When an In atom (neighbours O at 2.04, 2.13 and 2.26 Å; nearest metal Ga at 3.26 Å; 3.55 Å from the defect) with the most spin in its sphere at an O vacancy holding one H (charge 0; as H on metal; the missing O was bonded to 2 In, 1 Ga and 1 Zn; nearest metals Ga at 1.8 Å, Zn at 1.8 Å, In at 2.3 Å, In at 3.5 Å and In at 3.6 Å) in a-InGaZnO₄ (cooling rate 270 K/ps) is calculated with HSE06 on r2SCAN geometries (remark: not checked against measurements; a learned potential made the glass; this method's Ga and In couplings were 30 to 70% too small in two measured radicals; the isotropic part lacks core polarization; this form is never the stable one in HSE06), the isotropic part of the ¹¹⁵In hyperfine tensor is 4895 MHz, the ¹¹⁵In HFCC (smallest-magnitude principal component) is 4797 MHz, the ¹¹⁵In hyperfine coupling tensor principal component (intermediate in magnitude) is 4800 MHz and the principal value of A(¹¹⁵In) with the largest magnitude is 5087 MHz.